In4As2NP in Cm, no. 8 / r²SCAN / shortest distance from As to its first shell of neighbours: 2.559 Å / longest distance from As to its first shell of neighbours: 2.689 Å
BiAsO4 (bismuth arsenate) in I41/a, no. 88 / r²SCAN (remark: doubtful: two programs disagree under PBEsol) / shortest distance from As to its first shell of neighbours: 1.701 Å / longest distance from As to its first shell of neighbours: 1.701 Å
InAl2GaAs2Sb2 in Pm / r²SCAN / shortest distance from As to its first shell of neighbours: 2.437 Å / longest distance from As to its first shell of neighbours: 2.626 Å
LuScAs2O8 in I-4m2, no. 119, applied [001]–[100] shear of +1.5% / r²SCAN (remark: doubtful: two programs disagree under PBEsol) / shortest distance from As to its first shell of neighbours: 1.679 Å / longest distance from As to its first shell of neighbours: 1.691 Å
NaYAs2O7 in C2, no. 5, -2% [100] uniaxial strain / r²SCAN (remark: doubtful: two programs disagree under PBEsol) / shortest distance from As to its first shell of neighbours: 1.663 Å / longest distance from As to its first shell of neighbours: 1.750 Å
B4N2AsP in Pm / r²SCAN / shortest distance from As to its first shell of neighbours: 1.945 Å / longest distance from As to its first shell of neighbours: 2.029 Å
As4S5 (tetraarsenic pentasulfide) in P21/m, no. 11 / r2SCAN+D3(BJ) / shortest distance from As to its first shell of neighbours: 2.245 Å / longest distance from As to its first shell of neighbours: 2.539 Å
monoclinic silicon arsenide / r2SCAN+D3(BJ) / shortest distance from As to its first shell of neighbours: 2.369 Å / longest distance from As to its first shell of neighbours: 2.402 Å
ordered In0.75Ga0.25P0.75As0.25 in Pm, no. 6 / HSE / shortest distance from As to its first shell of neighbours: 2.464 Å / longest distance from As to its first shell of neighbours: 2.637 Å
CoAsO4 in C2/m, no. 12 / r2SCAN+D3(BJ) / shortest distance from As to its first shell of neighbours: 1.807 Å / longest distance from As to its first shell of neighbours: 1.890 Å
ordered Ga0.4Al0.6As in Cm, no. 8 / GGA-PBEsol / shortest distance from As to its first shell of neighbours: 2.451 Å / longest distance from As to its first shell of neighbours: 2.459 Å
Mg4Bi2AsPO12 in Amm2, no. 38, pressurized to 3 GPa / r²SCAN (remark: doubtful: two programs disagree under PBEsol) / shortest distance from As to its first shell of neighbours: 1.658 Å